DFT results

CH2C(C)CH/Ru(10-11) / rev-vdW-DF2 (remark: this method missed its lab check) / formation energy relative to CH4(g) and H2(g): 3.20 eV
interstitial O in amorphous InGaZnO4 of low density (4.75 g/cm³), at a site where it rests at charge 0 as a peroxide ion, with O bonded to Ga at 1.94 Å, Zn at 2.21 Å, and O bonded to Ga at 2.05 Å, In at 2.21 Å, Fermi level at the conduction band minimum, against ½O2 / HSE06 (remark: a learned potential made the glass; not checked against measurements, and a related check on crystals missed; one site in one model; includes a lasting rearrangement of the glass) / formation energy in charge state -2: -1.83 eV
AlI2/Mo(321) / optB88-vdW//rev-vdW-DF2 (remark: the same calculation in rev-vdW-DF2 missed its lab check; a bond is so stretched that an adsorbate may be little more than its pieces; some starts fell apart, so it may be short-lived) / formation energy (reference species: Al(s), HI(g), H2(g)): -4.64 eV